When O6 Ru1 Y2 Zn1 (space group P2_1/m) is calculated with r2SCAN (remark: the magnetic order is undecided), the magnetization M is 0.20 μB per atom.